{"compound": "OH⁻-induced Si–Si cleavage of SiH(SiH₃)₂-SiH₃ in water (cluster model for Si)", "system": "no added explicit water, 1 mol L⁻¹ etchant, associative reaction path", "method": "DLPNO-CCSD(T)/CBS//B3LYP-D4 plus ωB97M-V/SMD solvation", "remark": "this method missed its lab check; with so few waters the separated reactants lie too high, so the etchant seems too reactive", "product-complex free energy at 25 °C, referenced to the free reactants [kJ/mol]": -77.2}
{"compound": "Zn-Hf co-doped wurtzite AlN with 16.7% Zn and 16.7% Hf on the cation sites", "system": "(0001) epitaxial film, biaxial strain of 0%, alloy modelled by one Al₃₂Zn₈Hf₈N₄₈ SQS, spatially uniform P reversal passing through hexagonal BN-like layers", "method": "HSE06 on r²SCAN+rVV10 geometries", "theoretical E_g (at the transition state) [eV]": 2.2}
{"compound": "Zr(NEtMe)4 adsorbed on Si0.5Ge0.5(100), with OH on each dimer's Si and H on its Ge, on alternate sides of the row", "system": "coverage 0.41 per nm², reacted: ZrC12H33N4 (with H from the surface, on O)", "method": "r²SCAN+rVV10", "remark": "not checked against measurements; one random arrangement of the alloy; other products may be lower", "ΔE_ads, reactive, from the gas phase (exothermic < 0) [eV]": -2.38}
{"compound": "rhombohedral perovskite lanthanum aluminate", "system": "Mg-N pair (Mg_Al–N_O), charge +2, atom: Al with 4 O at 1.72 to 1.96 Å and 1 N at 1.84 Å, 1.8 Å from the defect", "method": "DFT (r2SCAN)", "QTAIM atomic charge of Al in the ground state [e]": 2.47, "change in Al Bader charge relative to the perfect crystal [e]": -0.05}
{"compound": "clean TiO₂ anatase (101)", "system": "ordered monolayer of the carboxylic acid C5H10O2 (R-COOH → RCOO* + H*, R = butyl, H* on a surface anion), Γ = 3.45 molecules nm⁻², 2/cell", "method": "rev-vdW-DF2", "remark": "this kind of calculation missed its lab check; such tilts were far too large", "average chain tilt angle with respect to the surface normal [°]": 78}
{"compound": "4H-silicon carbide", "system": "F-Ge pair (F_C–Ge_Si), 4H polytype, charge 0, spin 1/2, on the hexagonal site of Si and the quasi-cubic site of C, about C1 symmetry, nucleus: Si with 4 C at 1.89 to 1.90 Å, 2.66 Å from the atom with the most spin", "method": "DD-PBE0 on HSE06 geometries", "Voronoi spin population of the atom [electrons]": 0.066}
{"compound": "non-crystalline In-Zn oxide of metal composition In:Zn = 1:2", "system": "Zn atom (neighbours O at 1.88, 1.98 and 2.08 Å; H at 1.60 Å; nearest metal Zn at 2.58 Å; 1.6 Å from the defect) at interstitial H (charge -1; as H on metal; nearest metals Zn at 1.6 Å, Zn at 1.7 Å, Zn at 3.2 Å, Zn at 3.2 Å and Zn at 3.2 Å)", "method": "LAK on r²SCAN geometries", "remark": "such values missed their lab check; a learned potential made the glass; usually not the lowest form at this charge; the sign means little, as η is near 1", "⁶⁷Zn NQCC (C_Q) [MHz]": 26.6, "EFG asymmetry parameter η": 0.95}
{"compound": "BP", "space_group": "F-43m", "system": "In on B's site at the B core of the 30° Shockley partial, Burgers vector 1/6⟨112⟩, line along ⟨110⟩, glide plane (111), core structure: glide set, with its core atoms paired along the line, one defect per 12.8 Å of line", "method": "HSE06 on r²SCAN geometries", "remark": "the same calculation in r2SCAN missed its lab check in Si", "dislocation binding energy of the defect with charge 0, positive if attractive [eV]": 1.27}
{"compound": "aqueous SiF₃-OSi(OH)₃ + OH⁻ reaction (Si–O cleavage, SiO₂ cluster model)", "system": "1 M etchant, 4 more waters treated explicitly, associative channel", "method": "B3LYP-D4/C-PCM", "remark": "this method missed its lab check", "rise in G at 25 °C evaluated between the same two points as the ωB97M-V barrier [kJ/mol]": 66.2}
{"compound": "HCOOH(a) → HCOO(a) + H(a) on Ir(111) precovered with 1.9 hexafluoroacetylacetonato ligands/nm²", "system": "1.61 nm² cell, hfac: hexafluoroacetylacetonate", "method": "rev-vdW-DF2", "remark": "this method missed its lab check on clean surfaces' barriers", "barrier height from the adsorbed reactant to the transition state [eV]": 0.48, "E_a of the reverse step, with the products adsorbed apart as the reference [eV]": 1.07}
{"compound": "rocksalt magnesium oxide", "system": "Bi atom occupying a Mg lattice site (Bi_Mg), q = +3", "method": "PBEsol (partly with r²SCAN force constants) + T-matrix", "remark": "not checked against measurements; the defect's scattering is probably a little low; a charged defect's resonance can depend on the cell's size", "lowest resonance frequency in phonon scattering from the phase shifts, including broad resonances [THz]": 3.7}
{"compound": "zincblende zinc sulfide", "system": "N atom occupying a S lattice site (N_S), net spin moment: 1 μB for charge 0, 0 μB for charge -1", "method": "r²SCAN + one-dimensional multiphonon theory with HSE06 coupling", "remark": "one vibration describes it poorly; one charge would lose its carrier to a band; other routes probably dominate; such values missed their lab check badly, and real capture can be far faster", "electron trapping cross-section at room temperature, direct multiphonon mechanism, trap charge 0 before capture [cm²]": 7.3e-24}
{"compound": "pristine Ni(111)", "system": "ordered monolayer of the thiol C12H10S (R-SH → RS* + ½ H2, R = biphenyl-4-yl), Γ = 3.85 molecules nm⁻², 2/cell", "method": "optB88-vdW on rev-vdW-DF2 geometries", "remark": "not checked against measurements; noisy by about 0.05 eV", "WF of the uncoated surface [eV]": 5.39}
{"compound": "ZB gallium arsenide", "system": "Na atom occupying a Ga lattice site (Na_Ga), net spin moment: 1 μB for charge -1, 0 μB for charge -2", "method": "DFT (r2SCAN)", "remark": "such values missed their lab check", "effective phonon energy ħΩ in charge state -1, along the -1/-2 configuration coordinate [meV]": 8, "relaxation energy in charge state -2, from the equilibrium geometry of charge state -1 [eV]": 0.19, "dimensionless Huang–Rhys coupling constant S for the defect relaxing in charge state -2 from its charge -1 geometry": 18, "effective phonon energy ħΩ in charge state -2, along the -1/-2 configuration coordinate [meV]": 10, "FWHM at 0 K of the luminescence from electron capture by a centre of charge -1 [eV]": 0.10}
{"compound": "SiH₃Cl(ads) → SiH₂Cl(ads) + H(ads) on Si-terminated PtSi(011), axes b < a < c, at an Si precoverage of 15.8 nm⁻²", "system": "supercell area of 1.58 nm²", "method": "rev-vdW-DF2", "remark": "the search may have missed a lower arrangement of the layer", "Si-H bond length in the transition state (breaking bond) [Å]": 1.62, "magnitude of the TS imaginary frequency with the slab atoms held fixed [1/cm]": 206, "Bader charge on the adsorbate in the transition state (net) [e]": -0.24, "ZPE(TS) − ZPE(reactant state) [eV]": -0.06}
{"compound": "In-Ga-Zn oxide (amorphous, 4:1:1 metal atomic ratio)", "system": "In atom (neighbours O at 2.05, 2.07, 2.16, 2.19 and 2.29 Å; nearest metal In at 3.16 Å; 1.97 Å from the defect) at an O vacancy (charge +2; the missing O was bonded to 4 In; nearest metals In at 2.0 Å, In at 2.3 Å, In at 2.5 Å, In at 2.6 Å and In at 3.1 Å)", "method": "LAK ΔSCF on r²SCAN geometries", "remark": "not checked against measurements; a learned potential made the glass; includes a lasting rearrangement of the glass; without the cell's charged background, about 0.2 eV higher per unit of positive charge", "In 3d core-level binding energy shift relative to the In average in the defect-free film [eV]": 0.33}